At the r2SCAN+D3(BJ)-ATM level, rhombohedral YSc2AlN4 (space group R-3m, No. 166) (+0.8% isotropic strain within the (10-10) plane) shows a strain energy Es of 1.935 meV per atom and an average of the two in-plane principal stresses (tension taken as positive) of 3.377 GPa.

At the DFT-PBEsol level, D019 Fe3Ga (+1.6% strain along [0001], no Poisson relaxation) shows a net magnetic moment μ of 1.62 μB per atom.

At the DFT-r2SCAN level, rhombohedral Ca4N2ClI (space group R-3m, No. 166) shows a cell volume per atom of 20.8 Å³ per atom.

According to DFT-r2SCAN, orthorhombic Cs4Mg2Zn2As3P (space group Fmm2, No. 42) has an electron effective mass m* of 0.23 m_e.

At the HSEsol level, Ta2GaC MAX phase (space group P63/mmc, No. 194) (uniaxial strain ∥ [1-100]: +2.4%) shows a cell volume per atom of 14.0 Å³ per atom.

According to DFT-PBEsol, orthorhombic Hf4CN3 (space group Pmmm, No. 47) has a density of states within about 0.2 eV of the Fermi energy of 0.285 states/eV per atom, a G_VRH of 185.0 GPa, a VRH-averaged elastic modulus E of 455.6 GPa, a ν (Hill average) of 0.231, an isotropic aggregate VP of 6.190 km/s and a S-wave velocity of the polycrystalline material of 3.661 km/s.

At the DFT-PBEsol level, triclinic Bi3SbGe2O10 (space group P1, No. 1) shows a cell volume per atom of 14.4 Å³ per atom.

At the DFT-PBEsol level, TiMoSb (space group I4mm) shows an enthalpy of formation of -0.21 eV atom⁻¹.

According to optPBE-vdW, Sr2MnO3 (space group Immm) has an enthalpy of formation of -2.61 eV atom⁻¹.

At the PET-OMAD-S (machine-learned potential) level, monoclinic MgPb4Te3SSe (space group Cm, No. 8) shows a S-wave velocity of the polycrystalline material of 1.661 km/s and a Debye temperature from elastic constants of 179.3 K.

At the DFT-r2SCAN level, rhombohedral Ga3AlP2As2 (space group R3m, No. 160) (+1% isotropic strain within the (11-20) plane) (remark: without LO-TO splitting) shows a highest-frequency Γ mode without LO–TO splitting of 430 1/cm.

At the AM05 level, SnAu2InSb2 (space group P-4m2) (remark: doubtful) shows a density of states within about 0.2 eV of the Fermi energy of 0.525 states/eV per atom.